Simulation summary

At the r²SCAN level, Cs3Cu3As2 (space group R-3m) shows a conduction-band effective mass of 0.52 m0.
At the TASK level, Ba2Sr2AsSe2I (space group P2/m) shows a conduction-band effective mass of 0.44 m0.
According to MS1, Al1 Ga1 Sr1 Te4 (space group P4/nbm) has a conduction-band effective mass of 0.27 m0.
According to GLLB-SC, Ca1 Cl6 Zr1 (space group Fm-3m) (remark: doubtful) has a conduction-band effective mass of 1.46 m0.
At the TASK level, BaZrS3 (space group Cmmm) (remark: doubtful) shows a conduction-band effective mass of 0.35 m0.
According to HISS, Rb2NaNbSe4 (space group I-42m) has a conduction-band effective mass of 0.81 m0.
At the PBEsol level, Sr2Li2HfSe5 (space group C2/m) shows a conduction-band effective mass of 0.39 m0.
At the r²SCAN level, Fr2K6Te3Se (space group Fmm2) shows a conduction-band effective mass of 0.31 m0.
According to HSE06, Al1 O8 Sc1 Ta2 (space group Imm2) has a conduction-band effective mass of 0.89 m0.
At the EV93 level, Br2 Cl4 Rb2 Se1 (space group I4/mmm) shows a conduction-band effective mass of 0.57 m0.
According to LMBJ, Ca1 Ga2 O4 (space group P2_1/m) has a conduction-band effective mass of 0.47 m0.
According to r²SCAN, S2 Se1 Sr4 Te1 (space group Pmmm) (remark: doubtful) has a conduction-band effective mass of 0.38 m0.
At the SG4 level, H1 Hg1 I1 (space group P1) shows a conduction-band effective mass of 0.43 m0.
At the PBEsol level, In2 Mg1 O6 Si1 (space group R3) shows a conduction-band effective mass of 0.28 m0.
At the N12 level, InGaSSe2 (space group Cc) shows a conduction-band effective mass of 0.25 m0.
According to PBEsol, Fe1 Li1 O6 Sn2 (space group R3) (remark: not the ground state; doubtful) has a conduction-band effective mass of 3.65 m0.
At the HISS level, Al5As2Sb3 (space group R3m) shows a conduction-band effective mass of 0.15 m0.
According to r2SCAN+D3(BJ), Al1 Ga2 N4 Y1 (space group Pmm2) has a conduction-band effective mass of 0.24 m0.
According to HSE06, CsRbLi2Te2 (space group P4mm) has a conduction-band effective mass of 0.26 m0.
At the SCAN+rVV10 level, In1 O6 Ru1 Sr2 (space group Fm-3m) (remark: not the ground state) shows a conduction-band effective mass of 1.63 m0.
According to AK13, As1 In2 P1 (space group I-42d) has a conduction-band effective mass of 0.09 m0.
According to HISS+SOC, Cl4 Cs1 K1 Li2 (space group Cmmm) has a conduction-band effective mass of 0.51 m0.
According to r2SCAN+D3(BJ), Hf1 S3 Se3 Zr2 (space group P1) (remark: doubtful) has a conduction-band effective mass of 0.61 m0.
At the r2SCAN+rVV10 level, P8SeS3 (space group Cm) shows a conduction-band effective mass of 0.36 m0.